DFT results

crystal; space group; system; theory; remark; result
uncovered (110) face of molybdenum; -; "band of the C-C stretch of C bonded to three C and Ru (mixed with the antisymmetric deformation of CH3 bonded to C; one mode per cell) at the reacting site after the step Ru(dmbd)(CO)3 → Ru(dmbd)(CO)2* + CO* (dmbd = 2,3-dimethylbutadiene), slab model with a cell area of 1.1 nm²"; r2SCAN+rVV10; "not checked against measurements; the product may have lower forms"; integrated IR absorption intensity per cell, polarised along the surface normal 5.9 km/mol
W substituting for Cu at the coincidence interface of Al-terminated θ-CuAl2(001) with O-terminated α-quartz SiO2(0001); -; one solute atom per 1.08 nm², matched at 3:5 surface cells, rotated by 15°, SiO2 strained by 3.5% and -0.4%; RPBE; "the same calculation in r2SCAN missed its lab check; an idealized interface, with no sites tried inside the SiO2; the partner has distorted; the conductor would break within itself first; the fracture surfaces are metastable; the bare oxygen-rich face may have a lower form"; free-surface minus interface segregation energy per solute atom (Rice-Wang, negative = embrittling), with the solute on the CuAl2 fracture surface 0.63 eV
amorphous Ga-Zn-O with Ga:Zn = 5:1; -; "Ga atom (bonded to 4 O; 3.24 Å from the defect) at interstitial H (charge -1; as H on metal; nearest metals Ga at 1.6 Å, Zn at 1.9 Å, Ga at 3.0 Å, Ga at 3.2 Å and Ga at 3.2 Å)"; LAK on r2SCAN geometries; "such values missed their lab check; a learned potential made the glass; usually not the lowest form at this charge"; ⁷¹Ga C_Q 11.8 MHz
Si0.5Ge0.5(100)-(2 × 1) with singly H-capped dimer atoms and 0.8 × 10¹⁴ cm⁻² of added O; -; recoil ejection of SiH from the surface, kick along the outward normal to the group SiH as a whole, which has 1 Si-Si, 1 Si-Ge and 1 Si-O bonds to the surface and whose Si lies 1.38 Å below the highest atom, 1.22 nm² cell at 0 K, one trajectory after a recoil of 11.85 eV; r2SCAN molecular dynamics; -; ΔPE at 74.5 fs 8.81 eV
the reaction Co(iPr-dad)2* → Co(CH3CH(CH3)NCHCNCH(CH3)CH3)(iPr-dad)* + H* on Si-terminated CoSi2(111) precovered with 0.7 iPr-dad per nm²; -; 1.49 nm² cell, iPr-dad: 1,4-diisopropyl-1,4-diazabutadiene; harmonic transition-state theory on RPBE//rev-vdW-DF2; "may be too fast, as any rise to the separated fragments isn't counted; the reactant is unbound in this method, so this means little"; "log10 of the rate constant of the forward reaction in s⁻¹ at 200 °C -7.9; log10 of the rate constant of the forward reaction in s⁻¹ at 300 °C -4.6; log10 of the rate constant of the forward reaction in s⁻¹ at 400 °C -2.3"
bare anatase TiO2(101); -; "N atom (in C2H6N; bonded to 2 C, and to Ti of the surface) of the adsorbed product of the step Ta(NMe2)5 → Ta(NMe2)4* + NMe2*, coverage 0.86 per nm²"; PBEsol ΔSCF on r2SCAN+rVV10 geometries; "not checked against measurements; the product may have lower forms"; N 1s BE shift, ref. N bonded to 2 C and Ta in gaseous Ta(NMe2)5, averaged over 5 such atoms 0.11 eV
the second intermediate in the aqueous cleavage of the Si-O bond of Si(OH)F2-OSiH3 (a cluster model of SiO2) by H3PO4; -; "4 further explicit waters, etchant at 1 mol/L, associative path; at this point: adduct"; B3LYP-D4/C-PCM; -; Si–O distance to the leaving group 1.858 Å
a-Al2O3/a-SiO2 stack; -; "O atom (bonded to 2 Al at 1.71 to 1.72 Å with an angle of 167°; 3.3 Å from the defect's centre; 4.7 Å into the amorphous Al2O3 from the interface) at an O vacancy with added 2 H (charge +4; 2.0 Å into the amorphous Al2O3 from the interface) in a stack"; r2SCAN ΔSCF on HSE06 geometries; "atoms' shifts narrowly missed their lab check; one small model of the interface; includes a wider rearrangement of the stack; an unsure alignment; atoms move off their sites; the passivant doesn't stay bonded at the defect"; change in the same atom's O 1s binding energy on introducing the defect 2.45 eV
2H-WS2; No. 194; H-vacancy pair (H_i–Vac_S), 2H polytype, at the measured lattice, charge -1, C3v symmetry, local vibrational mode: the 2nd highest of 2, 2-fold degenerate; RPBE; the ground state's spin is unsure; harm. freq. 534 cm-1
Zn_W in a-W50Si20N30; -; average over sites; PBEsol on r2SCAN geometries; "not checked against measurements; a learned potential made the glass; some hops differ from the host atom's; only 2 sites gave a value; sites were chosen for an easy hop of the host's atom"; "solute–vacancy binding energy for an adjacent W vacancy (positive = attraction) 0.21 eV; vacancy-mechanism activation energy referenced to W self-diffusion, ΔEm − Eb with Eb positive for attraction -1.86 eV"
gas-phase proton-transfer reaction SiH(OCH3)3 + H2 → SiH2(OCH3)2 + CH3OH; -; -; transition-state theory with Eckart tunneling on ωB97M-V//ωB97X-D3(BJ); this method missed its lab check on rates; "log10(k∞/cm³ molecule⁻¹ s⁻¹) at 100 °C -43.0; log10(k∞/cm³ molecule⁻¹ s⁻¹) at 200 °C -36.6; log10(k∞/cm³ molecule⁻¹ s⁻¹) at 300 °C -32.4; log10(k∞/cm³ molecule⁻¹ s⁻¹) at 400 °C -29.4"
O at the Σ5 (210)[001] symmetric tilt grain boundary in fcc Au; -; one solute atom per 0.76 nm²; r2SCAN; this method missed its lab check; E_seg at the most stable segregation site, relative to an interstitial site in bulk Au (negative if bound) -0.54 eV
the aqueous equilibrium [WO3(H2SiO4)]²⁻ + H4SiO4 + H2O ⇌ [WO2(H2SiO4)(H3SiO4)(OH)(H2O)]²⁻; -; ligand, in any protonation state: silicate; LC-ωPBE-D3(BJ)/SMD//B3LYP-D4 with no outer waters; not checked against measurements, and ωB97M-V/SMD's mean absolute error on binding constants is 9.3 log units; decimal logarithm of the equilibrium constant K at 25 °C 1.3
4H-SiC; P63mc; B on Si's site next to Ge on Si's site, 4H polytype, charge -1, on the Si site with 4 C at 1.89 to 1.90 Å; r2SCAN; such values missed their lab check; "initial-state Si 2p core-level binding energy shift relative to the pristine crystal for an atom 3.4 Å from the defect center -0.47 eV; initial-state Si 2p core-level shift (CLS) in binding energy vs. pristine bulk, mean over 4 atoms 4.0 Å from the defect centre -0.46 eV; initial-state Si 2p core-level binding energy shift relative to the pristine crystal for an atom 4.5 Å from the defect center -0.47 eV"
the gas-phase insertion SiH2I2 + SiF2 → SiHF2SiHI2; -; -; ωB97X-D3(BJ); -; "singlet TS entropy relative to isolated reactants (T = 298 K, p = 1 bar) -163.2 J/(mol K); ZPE contribution to ΔH‡ relative to the separated reactants on the singlet surface 0.5 kJ/mol"
clean GaN(10-10); -; ordered monolayer of the phosphonic acid C6H7O3P (R-PO(OH)2 → RPO3H* + H*, R = phenyl, H* on a surface anion), 4.06 molecules/nm², 2 per cell; r2SCAN+rVV10 on rev-vdW-DF2 geometries; "this kind of calculation missed its lab check; such changes were mostly too negative; protons moved, so the layer isn't quite the equation's product"; coating-induced vacuum level shift without band bending -0.01 eV